Computed values

* Sb diffusion within the Σ5 symmetric tilt grain boundary with (210) boundary plane and [001] tilt axis in fcc Rh: r²SCAN (remark: this method missed its lab check) migration energy of the Sb–vacancy pair on Rh sites along [001] 1.48 eV, migration energy of the Sb–vacancy pair on Rh sites along [1-20] 2.08 eV, Em of the Sb interstitial/interstitialcy along [001] 1.16 eV, Em of the Sb interstitial/interstitialcy along [1-20] 1.74 eV